Computed values

compound & space group & case & method & remark & on-site force constant of Cu (softest direction) [eV/Å²] & on-site force constant of Cu (intermediate direction) [eV/Å²] & on-site force constant of Cu (stiffest direction) [eV/Å²] \\
\hline
α-Al2O3 & R-3c & interstitial Cu, charge +2, 1 unpaired electron & DFT-PBEsol & sensitive to a small gap between the defect's levels & 13.2 & 18.3 & 27.4 \\